Calculated properties

According to r²SCAN-L, Ti replacing Zr in monoclinic ZrAg2Rb2S2Se2 in C2, #5 (1-in-4 replacement) (remark: doubtful: it includes the strain energy of another functional's geometry) has a ΔE_sub of 0.41 eV.
According to r²SCAN+D3(BJ)-ATM, S replacing N (next to 3 Ca, 2 Hf and 1 Zr) in monoclinic Zr2HfCa3N6 in C2/m, #12 (1-in-18 replacement) has a ΔE_sub of 0.32 eV.
According to BEEF-vdW, In substituting for Ru (site 1 of 2) in Ru2IrCo3 in Amm2 (1 in 12) (remark: doubtful: it includes the strain energy of another functional's geometry) has a ΔE_sub of 0.54 eV.
At the HSE06 level, Pb substituting for Sn (next to 4 Ge) in Sn2Ge9Si in Cm (1 in 4) shows a ΔE_sub of 0.64 eV.
According to r²SCAN+rVV10+SOC, Zn replacing Ga (site 1 of 5) in trigonal AlGa5P3As3 in P3m1, #156 (1-in-15 replacement) has a ΔE_sub of 0.78 eV.
According to rev-vdW-DF2, Ag replacing Pd (13-fold site) in orthorhombic Pd3B in Pnma, #62 (1-in-24 replacement) (remark: doubtful: it includes the strain energy of another functional's geometry) has a ΔE_sub of 0.68 eV.
At the MS-B86bl level, Pb substituting for Bi (site 1 of 2) in BiS2 in C2/m (1 in 12) (remark: doubtful: it includes the strain energy of another functional's geometry) shows a ΔE_sub of 0.39 eV.
At the OFR2 level, Cd replacing Zn (site 2 of 2) in orthorhombic Sn2Zn3O7 in Cmc21, #36 (1-in-12 replacement) (remark: doubtful: it includes the strain energy of another functional's geometry) shows a ΔE_sub of 0.79 eV.
According to r2SCAN, Ga replacing Zn in orthorhombic Zn2SrO3 in Immm, #71 (1-in-18 replacement) has a ΔE_sub of 0.43 eV.
According to PET-MAD-S 1.6 (machine-learned potential), Pd replacing Zr in tetragonal ZrO2 (1-in-16 replacement) has a ΔE_sub of 11.04 eV.
At the PBEsol level, Si replacing Al in tetragonal Al2NiNb in P4/mmm, #123 (1-in-16 replacement) shows a ΔE_sub of 0.06 eV.
According to LDA, Sn replacing Al in monoclinic H6AlO4I in C2/c, #15 (1-in-4 replacement) (remark: doubtful: it includes the strain energy of another functional's geometry) has a ΔE_sub of 6.26 eV.
According to r²SCAN+SOC, Sn replacing Al (site 1 of 3) in tetragonal Al10Cu4Ru in I4/mmm, #139 (1-in-20 replacement) (remark: doubtful: it includes the strain energy of another functional's geometry) has a ΔE_sub of 0.58 eV.
At the PBEsol+D3(BJ) level, Al replacing Zn (site 3 of 5) in monoclinic Zn5CdS3Se3 in Cm, #8 (1-in-15 replacement) (remark: doubtful: it includes the strain energy of another functional's geometry) shows a ΔE_sub of 0.81 eV.
According to vdW-DF2, Sb replacing Cr in tetragonal CrMoNb6 in I4/mmm, #139 (1-in-4 replacement) (remark: doubtful: it includes the strain energy of another functional's geometry) has a ΔE_sub of 0.53 eV.
According to r²SCAN+SOC, I replacing Te in rock salt SnTe (1-in-16 replacement) (remark: doubtful) has a ΔE_sub of 0.50 eV.
At the LDA level, S replacing P (site 1 of 2) in trigonal In2NP in P3m1, #156 (1-in-8 replacement) (remark: doubtful: it includes the strain energy of another functional's geometry) shows a ΔE_sub of -1.15 eV.
At the r2SCAN level, Nb replacing Cr (8-fold site) in hexagonal Cr5BSi3 in P63/mcm, #193 (1-in-20 replacement) (remark: doubtful) shows a ΔE_sub of 0.73 eV.
According to SG4, Cl substituting for N (4-fold site) in SrHf2N3 in C2/m (1 in 15) (remark: doubtful: it includes the strain energy of another functional's geometry) has a ΔE_sub of 3.18 eV.
At the r²SCAN+rVV10 level, Ag replacing Ti in tetragonal TiPbO3 in P4mm, #99 (1-in-8 replacement) shows a ΔE_sub of 11.81 eV.
According to rev-vdW-DF2, Pb substituting for Ir in Cr3Ir in Pm-3n (1 in 8) (remark: doubtful: it includes the strain energy of another functional's geometry) has a ΔE_sub of 2.85 eV.
According to HSE06, Mo replacing Si in monoclinic BaSiP2O8 in C2/m, #12 (1-in-4 replacement) has a ΔE_sub of 3.08 eV.
According to PBEsol, Hg replacing In in trigonal InAu2PdCo in P3m1, #156 (1-in-6 replacement) has a ΔE_sub of 0.80 eV.
According to r²SCAN+D3(BJ)-ATM, Li replacing Na in orthorhombic NaC in Immm, #71 (1-in-16 replacement) has a ΔE_sub of -0.12 eV.